Computed values

At the r2SCAN level, Al substituting for Si (site 2 of 3) in Ca2Ir3PtSi4 (space group C222) (1 in 12) shows an a-axis length of 5.749 Å, a unit cell dimension b of 5.756 Å, a unit-cell parameter c of 10.21 Å, an average bond length at the dopant site (4 nearest neighbors) of 2.487 Å and a relative change in volume per atom of 0.422 %.
According to r2SCAN, RbK4CuSb2 (space group R-3m, #166) has an a-axis length of 5.970 Å, a unit-cell parameter c of 28.31 Å, a density of 3.129 g/cm3, a nearest-neighbor distance averaged over all atoms of 3.169 Å and a shortest interatomic distance of 2.478 Å.
At the HSE06 level, P substituting for S (site 3 of 4) in RbSbS2 (space group P-1) (1 in 16) shows an a-axis length of 6.670 Å, a unit cell dimension b of 6.695 Å, a unit-cell parameter c of 12.21 Å, an average distance from the dopant atom to the nearest neighboring atom of 2.512 Å and a relative change in volume per atom of 2.038 %.
At the r2SCAN level, a substitutional Ag impurity at the Rh site (Ag<sub>Rh</sub>) in BaRh<sub>2</sub>Zn (space group R-3m) (6.25% Ag-doped) shows an a-axis length of 4.460 Å, a unit-cell parameter c of 16.50 Å, an average bond length at the dopant site (7 nearest neighbors) of 2.733 Å and a relative change in volume per atom of 0.717 %.